First-principles data

Calculations on the reaction N-H* + ZrCl4 → N-ZrCl3* + HCl (first ligand exchange) on NH2-functionalized Si(100)-(2×1) with one NH2/H pair on each dimer, identically oriented throughout the row (slab area 1.18 nm² per cell) with transition-state theory on RPBE//r²SCAN+rVV10 (remark: r2SCAN+rVV10 missed its lab check on barriers; a higher saddle may lie on the way; the products lie above the transition state) yield a log10 of the rate of crossing the barrier in s⁻¹ (from the gas at 1 Torr, per free site, 400 °C) of -4.4, a log10 of the rate constant of crossing the barrier in s⁻¹ (from the adsorbed state, 100 °C) of 3.0, a log10 of the rate constant of crossing the barrier in s⁻¹ (from the adsorbed state, 200 °C) of 5.0, a log10 of the rate constant of crossing the barrier in s⁻¹ (from the adsorbed state, 300 °C) of 6.2 and a log10 of the rate constant of crossing the barrier in s⁻¹ (from the adsorbed state, 400 °C) of 7.1.
With transition-state theory on HSE06-D3(BJ)//r²SCAN+rVV10, we obtain for the reaction O-HfCl(OH)2* + H2O → O-Hf(OH)3* + HCl (co-reactant's ligand exchange; following O-H* + HfCl4 → O-HfCl3* + HCl and then O-HfCl3* + H2O → O-HfCl2(OH)* + HCl and then O-HfCl2(OH)* + H2O → O-HfCl(OH)2* + HCl; the grafted Hf is bonded to one O and one OH of the surface) on alpha-cristobalite SiO2 (101) surface, single silanol coverage 4.9 /nm² (periodic surface cell, 1.63 nm²) (remark: r2SCAN+rVV10 missed its lab check on barriers; the products lie above the transition state; the saddle may be that of another motion) a log10 of the rate of crossing the barrier in s⁻¹ (from the gas at 1 Torr, per free site, 100 °C) of 1.1, a log10 of the rate of crossing the barrier in s⁻¹ (from the gas at 1 Torr, per free site, 200 °C) of 1.4, a log10 of the rate of crossing the barrier in s⁻¹ (from the gas at 1 Torr, per free site, 300 °C) of 1.6, a log10 of the rate of crossing the barrier in s⁻¹ (from the gas at 1 Torr, per free site, 400 °C) of 1.8, a log10 of the rate constant of crossing the barrier in s⁻¹ (from the adsorbed state, 100 °C) of 2.9 and a log10 of the rate constant of crossing the barrier in s⁻¹ (from the adsorbed state, 200 °C) of 5.0.